Calculated properties

Formula; Case; Method; Remark; Oxygen K-edge photoabsorption onset (defined by σ reaching 0.25 Mb) [eV]; O K-edge XAS centroid (528–548 eV) [eV]; Photon energy hν of the single maximum in the O K-edge photoabsorption cross-section [eV]
low-density a-InGaZnO4 model with ρ = 5.53 g·cm⁻³; "O atom (neighbours Ga at 1.83 Å (which has 4 O), Ga at 1.87 Å (3 O), Zn at 1.90 Å (4 O); 3.48 Å from the defect) at an O vacancy (charge 0; the missing O was bonded to 3 In and 1 Ga; nearest metals In at 1.5 Å, Ga at 1.8 Å, In at 2.6 Å, In at 2.7 Å and Ga at 3.2 Å), 1 eV broadening, energy scale calibrated to ZnO's measured peak"; r²SCAN with half a core hole; "such values missed their lab check; a learned potential made the glass; includes a lasting rearrangement of the glass"; 532.48; 539.46; 537.6